First-principles data

Ce4TiO4Se4 in C2/m, monoclinic by r2SCAN => electron occupation of the 5d subshell per cerium atom 1.3, DOS-weighted average of E − E_F over occupied Ce 5d states -4.34 eV, electron occupation of the 4f subshell per cerium atom 1.2, DOS-weighted average of E − E_F over occupied Ce 4f states -0.59 eV, electron occupation of the 3d subshell per titanium atom 2.3, DOS-weighted average of E − E_F over occupied Ti 3d states -3.69 eV